At the DFT (r2SCAN) level, a (0 1 0)-oriented surface of ε-Cu$_3$Sn (Cmcm) (remark: on (010), next to Cu) shows a DFT-r2SCAN reaction barrier for H$_2$ dissociation starting from the free molecule and clean surface of 0.557 eV, a final-state energy for H$_2$ dissociation onto adjacent sites (r2SCAN) of 0.23 eV and a r2SCAN TS energy for H$_2$ dissociation relative to the gas-phase molecule and clean surface of 0.56 eV.